Calculated properties

compound	case	method	remark	result
Ca and Si co-doped wurtzite AlN (16.7% and 16.7% of cation sites, respectively)	single-domain (0001) epitaxial film, +3% biaxial strain, alloy modeled by one Al32Ca8Si8N48 SQS	GGA-PBEsol	not checked against measurements	elastic constant C11 250 GPa; elastic constant C12 92 GPa; elastic constant C13 97 GPa; elastic constant C33 225 GPa; elastic constant C44 96 GPa
(Y, F) co-doped anatase TiO2 (2 Y_Ti + 2 F_O in 8 f.u.)	lowest-energy configuration in the search, zero-stress geometry, symmetry P-1, a ≤ b along the parent anatase axes, single-domain crystal at constant strain, 0 K	DFT-LDA	the same calculation in r2SCAN+rVV10 missed its lab check; the anatase cell is partly reconstructed	permittivity between fields of ±1 MV/cm (along b) 56.6; polarization induced by 1 MV/cm (along b) 4.93 μC/cm²; energy density stored at 1 MV/cm (along b) 2.43 J/cm³
the gas-phase dissociative ionization e⁻ + Mo(iPr)Cl5 → MoCl5 + iPr⁺ + 2 e⁻	-	ωB97M-V//ωB97X-D3(BJ)	not checked against measurements	thermochemical threshold energy at 0 K 7.69 eV
gas-phase formation of the bare Sn⁺ ion via e⁻ + Sn(OAc) → Sn⁺ + OAc + 2e⁻	-	PBE0-D3(BJ)//ωB97X-D3(BJ)	not checked against measurements	thermochemical threshold energy at 0 K 11.05 eV
polar orthorhombic (Pca21) ZrO2 with Y on 6.25% of the cation sites and Ta on 6.25% of the cation sites	clamped to the polar phase's (001) plane at +2% biaxial strain, in its own lowest orientation, one quasi-random Zr28Y2Ta2O64 cell	r²SCAN+rVV10	-	effective coordination number of Y 6.7; mean bond length of Y 2.276 Å; effective coordination number of Zr 6.6; mean bond length of Zr 2.153 Å; effective coordination number of Ta 6.2; mean bond length of Ta 2.040 Å
adsorbed Mo(CO)6 on clean anatase-TiO2(101)	molecular adsorption, coverage 0.86 nm⁻²	RPA@PBEsol//r²SCAN+rVV10	not checked against measurements	adsorption energy (negative if bound) -0.69 eV
bare, unpassivated (10-10) AlN	Si atom (in SiH3; bonded to 3 H, and to N of the surface) of reacted SiH4 (split into SiH3 (on N) and H (on Al)), adsorbed at a surface density of 1.08 × 10¹⁴ per cm²	r²SCAN ΔSCF on r²SCAN+rVV10 geometries	its lab check passed, but had no case like this; other products may be lower	core-level Si 2p3/2 binding energy (from the vacuum level of the adsorbate-free surface, calibrated to one measured line) 106.30 eV
hydroxylated β-Ga2O3(010) surface (5.8 terminal OH nm⁻², 5.8 bridging OH nm⁻²) after substitution of Br for 0.7 OH nm⁻²	reaction OH(surface) + HBr(g) → Br(surface) + H2O(g), 1.37 nm^2 surface supercell	RPBE//r²SCAN+rVV10	not checked against measurements	mean reaction energy (from zero up to this coverage) -0.61 eV
isolated S⁰–Te⁰ atom pair	pair potential normalized to the Coulomb repulsion of the bare nuclei, lowest electronic state obtained	scalar-relativistic r²SCAN	not checked against measurements	screening function (0.7 Å apart) 0.0317; screening function (0.8 Å apart) 0.0223; screening function (0.9 Å apart) 0.0161; screening function (1 Å apart) 0.0119; screening function (1.1 Å apart) 0.00889; screening function (1.2 Å apart) 0.00653
SiO2(101) (α-cristobalite, single SiOH: 4.9 nm⁻²)	surface O atom (bonded to H and Si, and to Hf of the adsorbate; donating an H bond to O; level with the adsorbate-free surface's top heavy atom) beside the adsorbed product of the step O-HfCl3* + H2Se → O-HfCl2(SeH)* + HCl (earlier: HfCl4 binds at O-H and loses Cl as HCl), adsorbed at a surface density of 0.61 × 10¹⁴ per cm²	PBEsol ΔSCF on r²SCAN+rVV10 geometries	its lab check passed, but had no case like this; the product may have lower forms	core-level O 1s binding energy (from the vacuum level of the adsorbate-free surface, calibrated to one measured line) 539.31 eV; core-level O 1s binding-energy shift (relative to the substrate's own line) 1.37 eV
unsaturated bond on a C atom bonded to three Si atoms, close to the interface of SiO2 on 4H-SiC(1-100)	0.2 Å into the 4H-SiC from interface 1, total charge 0, reaction: C• + H2 → C-H + H	r²SCAN	one path at one site in one model; only H's modes are counted; the same calculation in HSE06 missed its lab check	zero-point correction to the forward barrier (with hydrogen) -0.080 eV; zero-point correction to the forward barrier (with deuterium) -0.056 eV; zero-point correction to the reverse barrier (with hydrogen) -0.065 eV; zero-point correction to the reverse barrier (with deuterium) -0.046 eV; zero-point correction to the reaction energy (with hydrogen) -0.014 eV; zero-point correction to the reaction energy (with deuterium) -0.010 eV
amorphous In-Zn-O with In:Zn = 1:1	O atom (neighbours Zn at 1.93 Å (which has 5 O), In at 2.12 Å (6 O), In at 2.15 Å (6 O), In at 2.27 Å (6 O)), defect-free quenched configuration #3	HSE06 ΔSCF on r²SCAN geometries	not checked against measurements; a learned potential made the glass	core-level O 1s binding-energy shift (relative to its element's mean in the defect-free film) -0.13 eV